Simulation summary

monoclinic Si4TaZr (C2/m, #12) was studied in SevenNet-0 (machine-learned potential), where its lowest zone-centre optic mode frequency (negative when imaginary) equals 62.54 cm-1.
Within DFT-LDA, rhombohedral Sc2SeTe2 (R-3m, #166) is found to have an average volume per atom of 25 Å3/atom.
Within EAM (force field), Ag2CoAl (P4/mmm) (at 6 GPa) (remark: without LO-TO splitting) is found to have a maximum zone-center phonon frequency (no LO-TO splitting) of 307 cm-1.
Within DFT-LDA, orthorhombic Ge4ScTa (F222, #22) is found to have a N(E) within ~0.2 eV of E_F of 0.355 states/eV per atom.
cubic BaCaHf2O6 (Fm-3m, #225) was studied in r2SCAN meta-GGA, where its average volume per atom equals 14 Å3/atom.
tetragonal B2LiNaO4 (I-4, #82) (uniaxially strained by -2.4% along [110]) was studied in PBE+D3(BJ), where its effective mass of electrons equals 0.65 m0.
Within DFT (PBEsol), PbTiO3 (P63/mmc) (remark: without LO-TO splitting) is found to have a maximum zone-center phonon frequency (no LO-TO splitting) of 835 cm-1. In experiments on PbTiO3 (tetragonal, P4mm), the highest zone-centre phonon is 794 cm⁻¹ (single crystal, A1(LO3) mode, Raman).
Within DFT (PBEsol), rhombohedral As2Ga5P3 (R3m, #160) is found to have an effective mass of electrons of 0.09 m0.
Within DFT (PBE), TaNbVC2 (R3m) (+2.25% uniaxial strain along [0001]) is found to have a N(E) within ~0.2 eV of E_F of 0.426 states/eV per atom, a strain energy E_s of 6.715 meV/atom and a tension-positive uniaxial stress of 7.808 GPa.
Within HSE06+D3(BJ), hexagonal ClLi (P63mc, #186) is found to have a calculated E_g^dir of 7.401 eV. As measured, ClLi (NaCl structure, Fm-3m) has a band gap of 9.5 eV (approximate value).
Cs2Li2SiO4 (P-1) was studied in r2SCAN meta-GGA, where its calculated energy gap equals 4.4 eV.
orthorhombic O5Ta2 (Cmmm, #65) (+3% [100] uniaxial strain, lateral dimensions fixed) was studied in DFT (PBE) (remark: without LO-TO splitting), where its maximum zone-center phonon frequency (no LO-TO splitting) equals 785 cm-1.